At the ωB97M-V with measured sublimation enthalpies level, the reaction Ru(acac)3(g) + 57/4 O2(g) → Ru(s) + 9 CO2(g) + 6 CO(g) + 21/2 H2O(g) (acac: acetylacetonate) (remark: this method missed its lab check) shows a Δ_rH(298 K) of -57.36 eV. At the ωB97M-V with measured sublimation enthalpies and rev-vdW-DF2's formation energy of the solid level, the reaction 3 Rh(acac)3(g) + 2 Si2H6(g) → Rh3Si4(s) + 9 CH3CCH(g) + 9 CH2CO(g) + 3/2 H2(g) + 9 H2O(g) (acac: acetylacetonate) (remark: this method missed its lab check) shows a Δ_rH(298 K) of 17.41 eV. At the CCSD(T) with measured sublimation enthalpies level, the reaction Rh(EtCp)(CO)2(g) + 7 O2(g) → Rh(s) + 7 CO2(g) + 2 CO(g) + 9/2 H2(g) shows a Δ_rH(298 K) of -28.72 eV. At the CCSD(T) with measured sublimation enthalpies level, the reaction Ir(EtCp)(cod)(g) + 9/2 CH3CH(CH3)OH(g) → Ir(s) + 9/2 CH3C(CH3)O(g) + 15/2 C2H4(g) (cod: 1,5-cyclooctadiene) shows a Δ_rH(298 K) of 5.39 eV. At the ωB97M(2) with measured sublimation enthalpies and rev-vdW-DF2's formation energy of the solid level, the reaction NbI5(g) + Si2Cl6(g) + 11/2 H2(g) → NbSi2(s) + 6 HCl(g) + 5 HI(g) (remark: the same calculation in ωB97M-V missed its lab check) shows a Δ_rH(298 K) of 5.18 eV. At the ωB97M-V with measured sublimation enthalpies level, the reaction 3 [MoF5]2(g) → Mo(s) + 5 MoF6(g) (remark: this method missed its lab check) shows a Δ_rH(298 K) of 3.06 eV. At the ωB97M-V with measured sublimation enthalpies and rev-vdW-DF2's formation energy of the solid level, the reaction 2 CoCp2(g) + 5 Al(CH3)3(g) + 35/2 H2(g) → Co2Al5(s) + 10 C2H4(g) + 15 CH4(g) (remark: this method missed its lab check) shows a Δ_rH(298 K) of -13.26 eV. According to CCSD(T) with measured sublimation enthalpies and rev-vdW-DF2's formation energy of the solid, the reaction MoCl₅(g) + 13/4 SiH₃N(CH₃)₂(g) → MoSi₂(s) + 5/4 SiCl₄(g) + 13/4 CH₃NCH₂(g) + 13/2 H₂(g) has a Δ_rH(298 K) of -2.48 eV.